Relaxed structures from a DFT study of Re on Al's site in Ga3AlAs4 (P-43m)

They can include metastable forms and reference structures, such as a clean host or a free molecule. Learned potentials proposed many of the starting structures, and made any amorphous part.

A periodic cell (Al5As24Ga18Re, charge +4), relaxed in DD-RSH-CAM with forces of up to 0.15 eV/Å left:
48
Lattice="-5.6712 -5.6712 5.6712 -5.6712 5.6712 5.6712 -5.6712 0 -11.3425" pbc="T T T"
As -6.984 -1.322 -9.999
Ga -8.551 0.098 -8.456
As -9.911 -1.418 -7.097
As -7.073 1.428 -7.066
Re -11.343 -5.629 -5.665
Ga -8.452 -2.795 -5.723
Al -5.683 -0.003 -5.634
Ga -8.462 2.798 -5.583
As -9.979 -4.28 -4.299
As -9.928 1.39 -4.267
As -7.081 -1.432 -4.233
As -4.268 1.429 -4.245
Ga -2.905 -0.055 -2.879
Ga -11.399 -2.79 -2.799
Ga -8.491 -0.018 -2.824
Ga -11.224 2.782 -2.773
Ga -5.693 2.819 -2.833
As -7.079 -4.239 -1.431
As -9.893 -1.439 -1.422
As -4.28 -1.393 -1.389
As -12.745 1.42 -1.414
As -7.095 1.41 -1.415
As -9.928 4.298 -1.396
Ga -8.511 -2.874 0
Al -11.297 -0.007 -0.025
Al -5.722 -0.013 0.02
Ga -8.503 2.813 -0.001
As -12.729 -1.387 1.391
As -7.126 -1.44 1.425
As -9.917 1.41 1.409
As -4.28 1.418 1.408
As -7.088 4.304 1.392
Ga -5.617 -2.792 2.797
Ga -8.529 -0.017 2.826
Ga -11.326 2.815 2.822
Ga -5.785 2.789 2.766
Ga -14.118 -0.053 2.87
As -9.941 -1.429 4.236
As -7.043 -4.291 4.316
As -7.079 1.39 4.26
As -4.366 4.354 4.332
Al -11.335 0.005 5.633
Ga -8.549 2.787 5.579
Ga -8.57 -2.792 5.721
Al -5.664 -0.006 5.663
As -7.098 -1.408 7.084
As -9.941 1.424 7.074
Ga -8.454 0.094 8.444

A periodic cell (Al5As24Ga18Re, charge -4, net moment 2 μB), relaxed in DD-RSH-CAM:
48
Lattice="-5.6712 -5.6712 5.6712 -5.6712 5.6712 5.6712 -5.6712 0 -11.3425" pbc="T T T"
As -7.059 1.378 -7.138
Ga -8.494 2.828 -5.752
Al -5.648 0.027 -5.692
Ga -8.554 -2.869 -5.596
As -9.998 -4.382 -4.346
As -12.718 -1.462 -4.291
As -7.079 -1.345 -4.264
As -9.947 1.454 -4.275
Ga -11.26 -2.887 -2.892
Ga -5.69 -2.775 -2.823
Ga -14.15 -0.063 -2.843
Ga -2.806 0.048 -2.813
Ga -8.523 0.055 -2.845
Ga -11.42 2.845 -2.834
As -7.098 -4.214 -1.388
As -15.577 -1.382 -1.419
As -9.949 -1.354 -1.408
As -4.238 -1.414 -1.408
As -12.793 1.398 -1.381
As -7.065 1.445 -1.427
As -9.928 4.258 -1.433
Ga -8.506 -2.737 0.001
Al -11.368 0.014 0.022
Al -5.653 0.014 -0.024
Ga -8.511 2.857 -0.004
As -9.915 -4.216 1.388
As -12.775 -1.417 1.407
As -1.44 -1.389 1.417
As -7.065 -1.349 1.41
As -9.954 1.447 1.425
As -4.229 1.399 1.38
As -7.092 4.253 1.428
Ga -11.328 -2.782 2.82
Ga -2.864 -0.061 2.836
Ga -14.201 0.047 2.808
Ga -8.498 0.054 2.842
Ga -5.598 2.846 2.836
Ga -5.749 -2.887 2.887
As -7.008 -4.38 4.34
As -4.291 -1.46 4.286
As -9.939 -1.35 4.263
As -7.074 1.452 4.275
Ga -8.457 -2.869 5.591
Al -11.37 0.025 5.695
Al -5.672 -0.027 5.669
Ga -8.524 2.827 5.747
Re -5.674 5.532 5.674
As -9.955 1.378 7.136

A periodic cell (Al5As24Ga18Re, charge -3, net moment 3 μB), relaxed in DD-RSH-CAM:
48
Lattice="-5.6712 -5.6712 5.6712 -5.6712 5.6712 5.6712 -5.6712 0 -11.3425" pbc="T T T"
As -7.067 1.384 -7.13
As -9.96 4.284 -7.051
Al -5.654 0.016 -5.704
Ga -8.512 2.827 -5.747
Ga -8.538 -2.848 -5.627
As -9.964 -4.304 -4.299
As -12.741 -1.431 -4.27
As -7.069 -1.37 -4.265
As -9.939 1.435 -4.27
Ga -11.293 -2.854 -2.868
Ga -5.679 -2.801 -2.819
Ga -14.191 -0.067 -2.811
Ga -8.518 0.029 -2.848
Ga -2.808 0.044 -2.824
Ga -11.415 2.83 -2.844
As -7.087 -4.234 -1.386
As -9.942 -1.37 -1.399
As -4.23 -1.417 -1.414
As -12.788 1.39 -1.385
As -7.072 1.431 -1.424
As -9.929 4.246 -1.436
Ga -8.509 -2.784 0.001
Al -11.371 0.008 0.025
Al -5.648 0.007 -0.024
Ga -8.51 2.849 -0.003
As -9.931 -4.236 1.389
As -12.785 -1.42 1.413
As -7.074 -1.37 1.402
As -9.946 1.434 1.424
As -4.227 1.389 1.383
As -7.087 4.242 1.431
Ga -11.34 -2.803 2.819
Ga -2.823 -0.068 2.805
Ga -14.201 0.045 2.818
Ga -8.5 0.031 2.845
Ga -5.601 2.828 2.842
Ga -5.718 -2.856 2.865
As -7.049 -4.304 4.296
As -9.948 -1.37 4.261
As -4.272 -1.429 4.267
As -7.077 1.434 4.27
Ga -8.477 -2.846 5.62
Al -11.363 0.016 5.703
Al -5.673 -0.019 5.671
Ga -8.504 2.828 5.742
Re -5.672 5.659 5.67
As -7.055 4.282 7.047
As -9.947 1.385 7.126

A periodic cell (Al5As24Ga18Re, charge +3, net moment 1 μB), relaxed in DD-RSH-CAM:
48
Lattice="-5.6712 -5.6712 5.6712 -5.6712 5.6712 5.6712 -5.6712 0 -11.3425" pbc="T T T"
As -7.084 1.427 -7.075
Ga -8.46 -2.804 -5.728
Al -5.683 -0.001 -5.65
Ga -8.472 2.808 -5.593
As -9.983 -4.265 -4.277
As -9.919 1.388 -4.255
As -12.688 4.289 -4.289
As -7.088 -1.427 -4.248
As -4.267 1.423 -4.245
Ga -2.888 -0.054 -2.872
Ga -14.134 0.073 -2.871
Ga -11.392 -2.789 -2.797
Ga -8.486 -0.017 -2.817
Ga -11.257 2.81 -2.812
Ga -5.687 2.822 -2.83
As -7.086 -4.25 -1.422
As -9.911 -1.424 -1.411
As -4.29 -1.402 -1.404
As -12.735 1.421 -1.421
As -7.09 1.416 -1.411
As -9.932 4.28 -1.396
Ga -8.514 -2.86 0.002
Al -11.317 0.001 -0.009
Al -5.708 -0.002 0.012
Ga -8.514 2.818 0
As -12.733 -1.398 1.406
As -7.111 -1.426 1.419
As -9.933 1.415 1.415
As -4.294 1.423 1.425
As -7.095 4.28 1.397
Ga -5.635 -2.793 2.803
Ga -8.541 -0.017 2.822
Ga -11.343 2.821 2.829
Ga -5.769 2.812 2.808
Ga -14.137 -0.053 2.872
Ga -2.882 0.073 2.867
As -7.044 -4.265 4.289
As -9.94 -1.425 4.251
As -4.252 -1.414 4.254
As -7.102 1.39 4.258
As -4.354 4.3 4.304
Ga -8.553 2.803 5.598
Re -5.683 -5.646 5.681
Ga -8.569 -2.803 5.73
Al -11.342 0 5.656
Al -5.673 0.009 5.668
As -7.097 -1.407 7.089
As -9.942 1.422 7.088

A periodic cell (Al5As24Ga18Re, charge -2, net moment 2 μB), relaxed in DD-RSH-CAM:
48
Lattice="-5.6712 -5.6712 5.6712 -5.6712 5.6712 5.6712 -5.6712 0 -11.3425" pbc="T T T"
As -7.081 -1.338 -9.922
As -7.109 1.413 -7.104
Al -5.686 0.013 -5.703
Ga -8.523 2.878 -5.716
Ga -8.534 -2.889 -5.64
As -9.937 -4.369 -4.273
As -7.094 -1.398 -4.275
As -9.94 1.445 -4.272
Ga -11.307 -2.893 -2.87
Ga -14.143 -0.044 -2.856
Ga -8.521 0.022 -2.856
Ga -2.855 0.022 -2.868
Ga -5.685 -2.811 -2.826
Ga -11.383 2.864 -2.844
As -7.068 -4.239 -1.374
As -9.941 -1.398 -1.427
As -4.254 -1.403 -1.42
As -15.605 -1.319 -1.402
As -12.758 1.401 -1.414
As -7.077 1.422 -1.427
As -9.924 4.257 -1.413
Ga -8.508 -2.795 -0.002
Al -11.352 0.004 0.006
Al -5.665 0.012 -0.004
Re -0.019 -0.009 -0.005
Ga -8.508 2.838 -0.001
As -9.95 -4.239 1.372
As -12.757 -1.409 1.423
As -7.077 -1.39 1.421
As -9.941 1.424 1.426
As -4.255 1.409 1.418
As -7.089 4.257 1.411
Ga -11.33 -2.815 2.827
Ga -5.701 -2.881 2.854
Ga -14.159 0.021 2.86
Ga -8.495 0.027 2.853
Ga -2.87 -0.042 2.856
Ga -5.628 2.874 2.854
As -7.083 -4.343 4.249
As -4.285 -1.453 4.285
As -9.923 -1.393 4.27
As -7.074 1.446 4.273
Ga -8.484 -2.88 5.633
Al -11.331 0.016 5.7
Al -5.672 -0.012 5.671
Ga -8.491 2.877 5.714
As -7.056 -1.455 7.055
As -9.903 1.412 7.102

A periodic cell (Al5As24Ga18Re, charge -1, atomic moments summing to 0.7 μB), relaxed in r2SCAN with forces of up to 0.11 eV/Å left:
48
Lattice="-5.6712 -5.6712 5.6712 -5.6712 5.6712 5.6712 -5.6712 0 -11.3425" pbc="T T T"
As -9.947 -1.422 -7.061
As -7.079 1.423 -7.104
Ga -8.515 -2.85 -5.67
Al -5.66 0.01 -5.681
Ga -8.503 2.848 -5.699
Re -11.363 5.558 -5.641
As -9.97 -4.333 -4.348
As -12.738 -1.427 -4.273
As -7.086 -1.4 -4.27
As -9.926 1.432 -4.264
Ga -11.317 -2.864 -2.881
Ga -14.145 -0.007 -2.859
Ga -5.676 -2.82 -2.844
Ga -8.503 0.017 -2.846
Ga -2.816 0.012 -2.81
Ga -11.353 2.848 -2.842
As -9.917 -1.415 -1.433
As -4.267 -1.415 -1.416
As -15.579 -1.348 -1.417
As -12.751 1.416 -1.42
As -7.078 1.425 -1.423
As -9.915 4.267 -1.43
Ga -8.497 -2.823 -0.008
Al -11.34 -0.003 -0.006
Al -5.672 0.006 0.011
Ga -8.506 2.846 -0.008
As -9.902 -4.255 1.414
As -12.739 -1.427 1.415
As -7.082 -1.416 1.424
As -9.928 1.422 1.41
As -4.258 1.429 1.424
As -7.103 4.258 1.419
As -1.488 -1.402 1.455
Ga -11.32 -2.83 2.832
Ga -14.18 0.007 2.798
Ga -8.5 0.012 2.833
Ga -5.683 -2.863 2.87
Ga -2.88 0.005 2.866
Ga -5.663 2.859 2.852
As -12.767 1.417 4.239
As -7.011 -4.335 4.331
As -9.91 -1.41 4.261
As -7.093 1.433 4.266
Ga -8.478 -2.858 5.66
Al -11.352 -0.007 5.669
Al -5.676 -0.001 5.675
Ga -8.537 2.829 5.688
As -9.942 1.401 7.103
